[RPBE] diffusive transport of aluminum along the Σ3[11̄0](112) symmetric tilt GB in rhodium (fcc) (remark: the same calculation in r2SCAN missed its lab check): energy of the segregated solute minus that at its most stable site in bulk Rh = -0.09 eV
[RPBE] F diffusion along the coincidence interface of Rh(111) with TiN(001), 16:11 coincidence cell, rotation angle 4.3°, TiN strained by 2.4% and -0.8% (remark: the same calculation in r2SCAN missed its lab check; an idealized interface): energy of the segregated solute minus that at its most stable site in bulk Rh = -2.43 eV